Calculated properties

Compound, System, Method, Remark, "Log10 of the rate of crossing the barrier in s⁻¹ (from the gas at 1 Torr, per free site, 100 °C)", "Log10 of the rate of crossing the barrier in s⁻¹ (from the gas at 1 Torr, per free site, 200 °C)", "Log10 of the rate of crossing the barrier in s⁻¹ (from the gas at 1 Torr, per free site, 300 °C)", "Log10 of the rate of crossing the barrier in s⁻¹ (from the gas at 1 Torr, per free site, 400 °C)", "Log10 of the rate constant of crossing the barrier in s⁻¹ (from the adsorbed state, 100 °C)", "Log10 of the rate constant of crossing the barrier in s⁻¹ (from the adsorbed state, 200 °C)"
"SiO2(101) (α-cristobalite, 4.9 single silanols/nm²)", "reaction O-SiHCl2* + H2O → O-SiCl2(OH)* + H2 (co-reactant's ligand exchange; following O-H* + SiHCl3 → O-SiHCl2* + HCl; the grafted Si is bonded to one O of the surface), periodic cell with a 1.63 nm² cross section", transition-state theory on HSE06-D3(BJ)//r2SCAN+rVV10 with a CCSD(T) cluster correction, r2SCAN+rVV10 missed its lab check on barriers, -11.1, -8.6, -7.1, -5.9, -8.7, -4.6